Calculated properties

Formula & Space group & Case & experiment & Functional & Remark & Result \\
\hline
AlGaN3Y & Cm & - & - & LDA & - & a-axis length 5.771 Å; lattice parameter b 10.10 Å; lattice constant c 5.125 Å \\
reidite (O4SiZr) & - & (001) face, film thickness 7.8 Å & - & GGA-PBEsol & - & electron affinity (EA) 3.28 eV \\
Cu & - & neutral single vacancy, 27-atom supercell, referenced to the pure elements & Cu (Fm-3m): vacancy formation energy = 1.28 eV (best value from quenching and positron annihilation) & GGA-PBEsol & - & energy of formation 1.14 eV \\
Cd2HgMgSe4 & Pmm2 & - & - & GGA-PBE & - & volume 29.3 Å3/atom \\
clausthalite (PbSe) & - & iodine dopant on a selenium site, I doping level: 12.5% & - & LDA & - & a-axis length 6.107 Å; mean distance between the dopant and its 6 nearest neighbours 3.186 Å; relative variation of the volume per atom 3.822 % \\
CoFe2Pd & P4/mmm & - & - & EAM (force field) & - & bulk modulus 156 GPa \\
C2GeMo & P3m1 & - & - & GGA-PBEsol & - & a-axis length 3.188 Å; lattice constant c 11.14 Å; crystallographic density D_x 6.523 g/cm³; mean NN distance 1.977 Å; smallest interatomic separation 1.954 Å \\
As3B2In4P3 & Cm & - & - & PET-MAD-S 1.6 (machine-learned potential) & - & speed of sound (shear waves, polycrystal) 2.824 km/s; θ_D^el 337.4 K \\
GeSc & Cmcm & (001) face, film thickness 11.2 Å & - & LDA & doubtful: it includes the strain energy of another functional's geometry & surface energy per unit area 1.56 J m⁻² \\
AsNaZn & P4/nmm & (100) face, film thickness 4.1 Å & - & vdW-DF-cx & - & electron affinity (EA) 2.46 eV \\
Cd2Mg2Se3Te & P3m1 & (11-20) face, film thickness 4.4 Å & - & RPBE & - & electron affinity (EA) 3.11 eV \\
GeSn & P63mc & (11-20) face, H-passivated thin film, t = 8.6 Å & - & PBE+D3(BJ) & - & E_vac − E_VBM 4.69 eV \\